{"formula": "tetragonal Ga2GeMgN4", "sg": "I-42m, #121", "case": "-0.5% uniaxial deformation along [001]", "xc": "DFT (r2SCAN)", "calculated Eg (direct) [eV]": 2.608}
{"formula": "tetragonal ordered AlP0.25As0.5Sb0.25", "sg": "P-4m2, #115", "xc": "PET-OMAD-S (machine-learned potential)", "incompressibility [GPa]": 65}
{"formula": "tetragonal ordered Ba0.5Sr0.5Cl2", "sg": "P4/mmm, #123", "case": "superlattice with 1/1 periodicity", "xc": "TASK", "remark": "doubtful", "harmonic mean of the directional hole effective masses [m0]": 1.282}
{"formula": "monoclinic ordered Ga2Te2.5Se0.5", "sg": "Cm, #8", "xc": "r²SCAN+D3(BJ)", "calculated E_gap [eV]": 0.49}